First-principles data

When the gas-phase ligand exchange RuF5 + SiH2Cl2 → RuClF4 + SiH2ClF is calculated with ωB97X-D3(BJ), the Ru-F distance (reacting bond in the first reactant) is 1.83 Å, the Ru-F Mayer bond order (reacting bond in the first reactant) is 0.89, the Hirshfeld charge on the Ru in the first reactant is 1.02 e, the Si-Cl distance (reacting bond in the second reactant) is 2.04 Å, the Si-Cl Mayer bond order (reacting bond in the second reactant) is 1.18 and the Hirshfeld charge on the Si in the second reactant is 0.35 e. When the reaction WF6 → WF5* + F* (dissociative adsorption) on uncovered W(110) surface (1.13 nm² slab cell) is calculated with transition-state theory on r2SCAN+rVV10 (remark: this method missed its lab check on barriers; a barrierless path may exist), the log10 of the rate constant of crossing the barrier in s⁻¹ (from the adsorbed state, 100 °C) is 11.1, the log10 of the rate constant of crossing the barrier in s⁻¹ (from the adsorbed state, 200 °C) is 11.3, the log10 of the rate constant of crossing the barrier in s⁻¹ (from the adsorbed state, 300 °C) is 11.5 and the log10 of the rate constant of crossing the barrier in s⁻¹ (from the adsorbed state, 400 °C) is 11.6.